Simulation summary

compound; space group; case; functional; result
m-HfO2; -; La_Hf, in the q = -1 charge state; GGA-PBEsol; "interatomic distance r between La and its 4th–5th closest O atoms 2.39 angstrom; radial spring constant between lanthanum and the 4th to 5th closest oxygen atoms 3.5 eV/Å²; interatomic distance r between La and its 6th–7th closest O atoms 2.41 angstrom; radial spring constant between lanthanum and the 6th to 7th closest oxygen atoms 3.3 eV/Å²"
ZnInGaO4; R3m, rhombohedral; La_Ga, ordered host, defect in charge state 0; r²SCAN; "La–O distance to the 3 nearest O neighbors 2.25 angstrom; La–O stretching force constant for the 3 nearest O neighbors 9.0 eV/Å²; interatomic distance r(La–O) to the 4th closest O atom 2.29 angstrom; bond-stretching force constant k between La and its 4th closest O atom 6.4 eV/Å²; interatomic distance r(La–O) to the 5th closest O atom 2.31 angstrom; bond-stretching force constant k between La and its 5th closest O atom 6.0 eV/Å²"